First-principles data

Calculations on BC19N4 (space group Cm) with r2SCAN+U+rVV10 yield an exfoliation energy (E_exf) of 65.2 meV/Å^2 and an exfoliation energy E_exf (dispersion term omitted) of 46.9 meV/Å^2. With r2SCAN+rVV10, we obtain for YSbO3 (space group #148) an exfoliation energy (E_exf) of 14.0 meV/Å^2. With r2SCAN+rVV10, we obtain for Hf2Te (space group #129) an exfoliation energy (E_exf) of 29.4 meV/Å^2 and an exfoliation energy E_exf (dispersion term omitted) of 7.7 meV/Å^2. Calculations on K2Au (space group #194) with r2SCAN+rVV10 yield an exfoliation energy (E_exf) of 20.8 meV/Å^2 and an exfoliation energy E_exf (dispersion term omitted) of 17.6 meV/Å^2. With vdW-DF3-opt2, we obtain for PbHfN2 (space group #164) an exfoliation energy (E_exf) of 20.0 meV/Å^2, a single-layer E_vac − E_VBM (E_vac − E_F for a metal) of 4.25 eV, an areal magnetization of an isolated monolayer of 0 μB per nm², a calculated difference between the minimum direct gap and the fundamental band gap of the freestanding monolayer of 0.25 eV and a calculated ΔE_g (free-standing 1L − bulk) of 0.72 eV. Calculations on Ra2N (space group P-3m1) with r2SCAN+D4 yield an exfoliation energy (E_exf) of 40.0 meV/Å^2 and an exfoliation energy E_exf (dispersion term omitted) of 35.0 meV/Å^2. With r2SCAN+rVV10, we obtain for VS3 (space group #11) an exfoliation energy (E_exf) of 22.1 meV/Å^2 and an exfoliation energy E_exf (dispersion term omitted) of 4.5 meV/Å^2. Calculations on 3R-NbS2 (space group R3m) with r2SCAN+D4 yield an exfoliation energy (E_exf) of 17.9 meV/Å^2 and an exfoliation energy E_exf (dispersion term omitted) of 5.1 meV/Å^2. Calculations on silver bismuth tetraiodide (AgBiI4) (space group #13) with r2SCAN+D4 yield an exfoliation energy (E_exf) of 10.1 meV/Å^2. Calculations on HfVS4 (space group #10) with r2SCAN+rVV10 yield an exfoliation energy (E_exf) of 21.2 meV/Å^2. Calculations on Sr3Cr4P4 (space group #139) with r2SCAN+rVV10 yield an exfoliation energy (E_exf) of 47.2 meV/Å^2 and an exfoliation energy E_exf (dispersion term omitted) of 36.6 meV/Å^2. With vdW-DF3-opt2, we obtain for PbSnSe2 (space group #8) an exfoliation energy (E_exf) of 31.4 meV/Å^2. With r2SCAN+rVV10, we obtain for TaS2 (space group Ama2) an exfoliation energy (E_exf) of 18.2 meV/Å^2. Calculations on Na2Ir(OH)6 (space group #2) with r2SCAN+rVV10 yield an exfoliation energy (E_exf) of 35.3 meV/Å^2. Calculations on LiTiV2F15 (space group #4) with r2SCAN+U+rVV10 yield an exfoliation energy (E_exf) of 17.8 meV/Å^2. Calculations on Zr4P2Te3 (space group P-3m1) with r2SCAN+rVV10 yield an exfoliation energy (E_exf) of 23.1 meV/Å^2 and an exfoliation energy E_exf (dispersion term omitted) of 4.8 meV/Å^2.